When YTiRh2 in P4/mmm is calculated with PET-OMat-S (machine-learned potential), the K0 is 134 GPa.
We ran DFT-PBEsol on Cd3Zn3S2Te4 in P3m1, no. 156 and found that its K0 is 49 GPa.
When Mg2NbPd3 in P4/mmm is calculated with DFT-PBEsol, the K0 is 132 GPa.
When Ti6N in P-31m, no. 162 is calculated with GFN1-xTB (tight binding), the K0 is 172 GPa.
When Rb2CdO2 in I4/mmm is calculated with MACE-MPA-0 (machine-learned potential), the K0 is 20 GPa.
When Y2Cu2Sn in Cmmm, no. 65 is calculated with DFT-PBEsol, the K0 is 82 GPa.
When Cs2MgI4 in I4/mmm, no. 139 is calculated with DFT-PBEsol, the K0 is 13 GPa.
We ran PET-OMat-S (machine-learned potential) on InBi2Te in P-1, no. 2 and found that its K0 is 13 GPa.